DFT results

Within DFT-r2SCAN, erbium replacing hafnium in HfO2 (Pca21) is found to have a Q_Bader(Er), q = +1 of 2.19 e and a Q_Bader(Er), q = -1 of 2.21 e.
Within DFT-r2SCAN, erbium replacing gallium in cubic GaAs is found to have a Q_Bader(Er), q = 0 of 1.68 e.
Within DFT-r2SCAN, erbium replacing zirconium in ordered Hf0.5Zr0.5O2 (P-1) (ordered alloy) is found to have a Q_Bader(Er), q = +1 of 2.20 e and a Q_Bader(Er), q = -1 of 2.20 e.
Within DFT-r2SCAN, erbium replacing silicon in α-quartz SiO2 (remark: this charge state isn't settled) is found to have a Q_Bader(Er), q = +2 of 2.28 e and a Q_Bader(Er), q = -1 of 2.19 e.